Calculated properties

Crystal & Space group & System & lab value & Method & Result \\
\hline
Ge₂HfSiO₈ & Pmmm, #47 & - & - & vdW-DF3-opt2 & volume 10 Å³/atom \\
ordered Sn₀.₄Si₀.₂Ge₀.₄ & R3m, #160 & (0001) in-plane biaxial strain of +2.4% & - & DFT (r2SCAN) & volume 28 Å³/atom \\
Cs₂BaGe₂Te₄ & C2/m, #12 & - & - & DFT (PBEsol) & volume 38 Å³/atom \\
TiSi3C4 & Amm2 & - & - & RPA@r²SCAN & formation energy -0.2 eV/atom \\
Cu2Ge2SSe3 & Cmmm & - & - & r²SCAN-L & density of states within about 0.2 eV of the Fermi level 0.521 states/eV per atom \\
HfWNbC₃ & P3m1, #156 & - & - & MACE-MPA-0 (machine-learned potential) & bulk modulus 334 GPa \\
ordered In₀.₂₅Al₀.₇₅As & Pc, #7 & - & - & hybrid DFT (HSE06) & volume 24 Å³/atom \\
γ-CuBr & - & - & band gap 3.07 eV (zinc blende, 0 K, direct) & GW (G₀W₀@PBE) & calculated band gap 1.0 eV \\
ZrCo₅NiGe₆ & Cmm2, #35 & - & - & DFT (PBEsol) & volume 13 Å³/atom \\
Y₄CGa₂ & I4/mmm, #139 & - & - & DFT (PBEsol) & volume 23 Å³/atom \\
ordered In₀.₂Ga₀.₂Al₀.₆P & R3m, #160 & - & - & DFT (PBEsol) & mean electron effective mass 0.35 m_e \\
L12 NiPt3 & Pm-3m & - & - & DFT (PBEsol) & bulk modulus 271 GPa \\